{"formula": "Mg6YSc3Co4", "sg": "Cm, No. 8", "xc": "HSE06", "remark": "doubtful: the reference from which the result counts may be unsound", "mixing energy relative to Mg3Y2Co2 and Mg3Sc2Co2 in the Cmmm structure [meV/atom]": 10.37}
{"formula": "Mg3YScCo2", "sg": "C2/m, No. 12", "xc": "optB88-vdW", "remark": "doubtful: it includes the strain energy of another functional's geometry", "mixing energy relative to Mg3Y2Co2 and Mg3Sc2Co2 in the Cmmm structure [meV/atom]": 14.36}